With DFT (r2SCAN), we obtain for HfZrCo (Fddd, orthorhombic) a net spin moment of 0.00 μB per atom.
With DFT (r2SCAN), we obtain for Ta2MnCo3 (R-3m, rhombohedral) a net spin moment of 0.62 μB per atom.
Calculations on NiPt5 (Cmmm, orthorhombic) with DFT (r2SCAN) yield a net spin moment of 0.00 μB per atom.
With DFT (r2SCAN), we obtain for MnAu6Zn8 (R-3, rhombohedral) a net spin moment of 0.00 μB per atom.
Calculations on Tl3Ce2PuS6 (C2/m, monoclinic) with r2SCAN+rVV10 yield a net spin moment of 0.58 μB per atom.
Calculations on La5Ir3Al2 (I213, cubic) with DFT (r2SCAN) yield a net spin moment of 0.08 μB per atom.
With r2SCAN+rVV10, we obtain for K2Np3SnS8 (R3m, rhombohedral) a net spin moment of 0.00 μB per atom.
With DFT (r2SCAN), we obtain for Cr2MnPt9 (P4/mmm, tetragonal) a net spin moment of 0.00 μB per atom.